Formula & Space group & System & Method & Remark & Result \\
\hline
Mg2GeO4 & Imma, orthorhombic & - & DFT-HSE06 & - & magnetic moment 0.0 μB/atom \\
BiSnCo3 & Pnma, orthorhombic & (001) surface & DFT-r2SCAN & on (001), next to Co, at a higher saddle than the lowest, with the bond at 1.77 Å & transition-state energy for splitting CO2 in r2SCAN 1.05 eV \\